Computed values

r2SCAN predicts that monoclinic Na3U2TaN6 (sodium uranium tantalum nitride) (C2/m) has an enthalpy of formation of -1.21 eV atom⁻¹.

r2SCAN gives tetragonal Fe2Pd9Ag intermetallic (P4/mmm) an enthalpy of formation of -0.12 eV atom⁻¹.

r2SCAN gives monoclinic Ca2PaP3 (calcium protactinium phosphide) (C2/m) an enthalpy of formation of -1.48 eV atom⁻¹.

r2SCAN predicts that Ce5SmN6 (C2/m) has an enthalpy of formation of -1.71 eV atom⁻¹.

r2SCAN predicts that rhombohedral VRh4Ge2 (vanadium rhodium germanide) (R-3m) has an enthalpy of formation of -0.48 eV atom⁻¹.

r2SCAN+rVV10 gives Sr2Ag2SbP (P-6m2) an enthalpy of formation of -0.84 eV atom⁻¹.

r2SCAN predicts that hexagonal Cu2TiAl intermetallic (P63/mmc) has an enthalpy of formation of -0.28 eV atom⁻¹.

r2SCAN+rVV10 predicts that RbAgYBr6 (C2) has an enthalpy of formation of -1.47 eV atom⁻¹.

r2SCAN gives ScCu2 (I4/mmm) an enthalpy of formation of -0.24 eV atom⁻¹.

r2SCAN gives tetragonal Nb5Fe4P4 (niobium iron phosphide) (I4/m) an enthalpy of formation of -0.76 eV atom⁻¹.

r2SCAN predicts that monoclinic Ca2Au2Al intermetallic (C2/c) has an enthalpy of formation of -0.74 eV atom⁻¹.

r2SCAN predicts that SrAg3Ge2 (C2/m) has an enthalpy of formation of -0.23 eV atom⁻¹.

r2SCAN gives tetragonal Ba2AgAu3Al4 intermetallic (P-4m2) an enthalpy of formation of -0.55 eV atom⁻¹.

r2SCAN gives orthorhombic W2Ir5Pt intermetallic (Amm2) an enthalpy of formation of -0.31 eV atom⁻¹.

r2SCAN+rVV10 predicts that rhombohedral LaAgTeSe (R-3m) has an enthalpy of formation of -1.36 eV atom⁻¹.

r2SCAN+rVV10 predicts that triclinic NaAg2ICl6 (P1) has an enthalpy of formation of -0.78 eV atom⁻¹.